First-principles data

AuCsC2 [P42/mmc, tetragonal] by BLYP+D3(BJ) -> formation energy 0.10 eV/atom
Ni5HfAs [P4/mmm, tetragonal] by RPA@r2SCAN -> formation energy -0.33 eV/atom
RbLiPtF6 [P-31m] by PET-MAD-S 1.6 (machine-learned potential) -> formation energy -1.74 eV/atom
ordered BaTe0.5Se0.5S [Pm, monoclinic] by r2SCAN+D3(BJ) -> formation energy -1.59 eV/atom
InPd4Mn2As [R-3m, rhombohedral] by DFT (r2SCAN) -> formation energy -0.47 eV/atom
GaPdRhNi [F-43m, cubic] by WC (remark: doubtful: it includes the strain energy of another functional's geometry) -> formation energy -0.34 eV/atom
GaMg5Mn2 [Pbam, orthorhombic] by MS0 (remark: doubtful: it includes the strain energy of another functional's geometry) -> formation energy 0.05 eV/atom
Ge2Si7C3 [Cm, monoclinic] by r2SCAN+rVV10 (remark: doubtful: it includes the strain energy of another functional's geometry) -> formation energy 0.25 eV/atom
MgZnLa2Ge2 [Immm] by hybrid DFT (HSE06) -> formation energy -0.69 eV/atom
MnFe2Co2 [Fmm2] by SevenNet-0 (machine-learned potential) (remark: doubtful: it relaxed to a cell whose proportions differ from the given one's by over 8%) -> formation energy -0.07 eV/atom
SnAgPd [P4/nmm, tetragonal] by DFT (r2SCAN) -> formation energy -0.20 eV/atom
Zn10Au3AgMg2 [Cm, monoclinic] by r2SCAN+SOC (remark: doubtful: it includes the strain energy of another functional's geometry) -> formation energy -0.17 eV/atom
ZnNaRb2F6 [Fm-3m, cubic] by WC -> formation energy -2.51 eV/atom
SnCuHf [P63mc, hexagonal] by OFR2 (remark: doubtful: it includes the strain energy of another functional's geometry) -> formation energy -0.29 eV/atom
CdLi2GeS4 [I-42m, tetragonal] by hybrid DFT (HSE06) -> formation energy -0.95 eV/atom
W3NbAl2N2 [P3m1] by RPA@r2SCAN -> formation energy -0.19 eV/atom
Co2Ru2NbAl [Imm2, orthorhombic] by DFT (r2SCAN) -> formation energy -0.07 eV/atom
In4ZnP4Te [R3m, rhombohedral] by DFT (PBEsol) -> formation energy -0.24 eV/atom
TaSn2InO6 [Fm-3m, cubic] by SevenNet-0 (machine-learned potential) -> formation energy -1.74 eV/atom
V5MnOs4 [P4/mmm] by DFT (PBEsol) -> formation energy -0.25 eV/atom
CoPS [P21/c, monoclinic] by PET-OMat-S (machine-learned potential) -> formation energy -0.57 eV/atom
ordered PbMg0.5Zn0.5Te2 [Pmmm, orthorhombic] by BLYP (remark: doubtful: it includes the strain energy of another functional's geometry) -> formation energy -0.36 eV/atom
HfZrSn2Se8 [P-1] by DFT (r2SCAN) (remark: doubtful: it includes the strain energy of another functional's geometry) -> formation energy -0.93 eV/atom
C10H8FNO2S [P-1, triclinic] by r2SCAN+D3(BJ) -> formation energy -0.20 eV/atom
Hf2ZrGeO8 [Cm, monoclinic] by MACE-MPA-0+D3(BJ) (machine-learned potential) -> formation energy -3.18 eV/atom
Y2PdAu3Ga4 [P-4m2] by DFT (PBEsol) -> formation energy -0.70 eV/atom
ordered Zr0.5Ti0.5NH [P4mm, tetragonal] by RPA@r2SCAN -> formation energy -0.74 eV/atom
VSi2 [Pnma, orthorhombic] by LAK (remark: doubtful: it includes the strain energy of another functional's geometry) -> formation energy -0.23 eV/atom; vs experiment: VSi2 (P6222): formation enthalpy -122 kJ/mol (298 K, Knudsen effusion mass spectrometry)
ordered Ba0.5Ca0.5O [P4/nmm, tetragonal] by DFT (PBEsol) -> formation energy -2.72 eV/atom
Cd2SnSeTe2 [Immm] by PET-OMat-S (machine-learned potential) -> formation energy -0.34 eV/atom
V2HfSe6 [C2/m, monoclinic] by rev-vdW-DF2 -> formation energy -0.88 eV/atom
AlAgRuTa [F-43m, cubic] by DFT (PBEsol) -> formation energy -0.09 eV/atom